{"compound": "subsurface O_i at the N-terminated ε-TaN(10-11) surface", "system": "least tightly bound of 8 adsorbed O per cell (9.5 per nm²), incorporated at its most favorable site 2.15 to 4.3 Å into the slab, with the others kept on the surface", "method": "rev-vdW-DF2", "remark": "the layer reconstructs the surface, and other reconstructions may be lower; a whole plane shifted sideways, so it may depend on the slab's size; metastable, as a structure with a displaced host atom lies lower", "height of O relative to the top atomic plane of the clean surface [Å]": -3.81, "O–Ta nearest-neighbour distance [Å]": 2.02, "O–N nearest-neighbour distance [Å]": 2.38, "d(O–O) to the nearest other atom of the adlayer [Å]": 4.47, "Bader effective charge of O [e]": -1.19}
{"compound": "interstitial oxygen just below the silicon-terminated (011) surface of PtSi", "system": "b < a < c setting, least strongly bound O of an adlayer of 5.1 nm⁻² (4/cell), others kept on the surface, lowest-energy site at 2.37 to 4.73 Å depth", "method": "rev-vdW-DF2", "remark": "the layer reconstructs the surface, and other reconstructions may be lower; a host atom moved far off its site", "height of O relative to the top atomic plane of the clean surface [Å]": -4.57, "O–Si nearest-neighbour distance [Å]": 1.77, "d(O–O) to the nearest other atom of the adlayer [Å]": 6.37, "Bader effective charge of O [e]": -1.61}
{"compound": "the transition state for diffusion of O into the Al-terminated RuAl(100) surface", "system": "the most weakly bound atom of an adsorbed layer of 9.8 O atoms/nm² (7 per cell), with the others left on the surface, between its most stable site on the surface and that up to 2.15 Å deep", "method": "rev-vdW-DF2", "remark": "the layer reconstructs the surface, and other reconstructions may be lower; a whole plane shifted sideways, so it may depend on the slab's size; the saddle leads to a state with another adatom moved", "height of O relative to the top atomic plane of the clean surface [Å]": 0.07, "O–Al nearest-neighbour distance [Å]": 1.85, "O–Ru nearest-neighbour distance [Å]": 2.05, "d(O–O) to the nearest other atom of the adlayer [Å]": 2.49, "Bader effective charge of O [e]": -1.37}
{"compound": "interstitial oxygen impurity just beneath the (111) face of palladium", "system": "least strongly bound atom of the O adlayer (5.0 nm⁻², 3 per cell), lowest-energy site at a depth of up to 2.15 Å, other adatoms remaining on the surface", "method": "rev-vdW-DF2", "height of O relative to the top atomic plane of the clean surface [Å]": -0.30, "O–Pd nearest-neighbour distance [Å]": 1.90, "d(O–O) to the nearest other atom of the adlayer [Å]": 3.84, "Bader effective charge of O [e]": -0.74}
{"compound": "interstitial oxygen impurity just beneath the (10-11) face of ruthenium", "system": "least strongly bound atom of the O adlayer (15.1 nm⁻², 10 per cell), lowest-energy site at a depth of up to 2.15 Å, other adatoms remaining on the surface", "method": "rev-vdW-DF2", "height of O relative to the top atomic plane of the clean surface [Å]": -0.97, "O–Ru nearest-neighbour distance [Å]": 1.92, "d(O–O) to the nearest other atom of the adlayer [Å]": 2.40, "Bader effective charge of O [e]": -0.95}
{"compound": "interstitial O beneath the TiN(100) surface", "system": "least tightly bound of 4 adsorbed O per cell (5.6 per nm²), incorporated at its most favorable site 2.15 to 4.3 Å into the slab, with the others kept on the surface", "method": "rev-vdW-DF2", "remark": "metastable, as a structure with a displaced host atom lies over 1 eV lower", "height of O relative to the top atomic plane of the clean surface [Å]": -3.09, "O–Ti nearest-neighbour distance [Å]": 1.92, "O–N nearest-neighbour distance [Å]": 2.16, "d(O–O) to the nearest other atom of the adlayer [Å]": 6.31, "Bader effective charge of O [e]": -1.09}
{"compound": "transition state for O diffusion into Rh(111)", "system": "θ_O = 14.2 nm⁻² (8 atoms/cell), least-bound adatom between its lowest on-surface minimum and its lowest subsurface minimum at depth ≤ 2.15 Å, rest of the adlayer still adsorbed", "method": "rev-vdW-DF2", "remark": "the saddle leads to a state with a displaced host atom", "height of O relative to the top atomic plane of the clean surface [Å]": -0.62, "O–Rh nearest-neighbour distance [Å]": 2.05, "d(O–O) to the nearest other atom of the adlayer [Å]": 2.64, "Bader effective charge of O [e]": -0.84}
{"compound": "interstitial oxygen just below the scandium-terminated (010) surface of ScSi", "system": "axes c < a < b, the most weakly bound atom of an adsorbed layer of 5.2 O atoms/nm² (3 per cell), with the others left on the surface, most stable site up to 2.15 Å deep", "method": "rev-vdW-DF2", "height of O relative to the top atomic plane of the clean surface [Å]": -0.42, "O–Si nearest-neighbour distance [Å]": 1.70, "O–Sc nearest-neighbour distance [Å]": 2.03, "d(O–O) to the nearest other atom of the adlayer [Å]": 2.51, "Bader effective charge of O [e]": -1.50}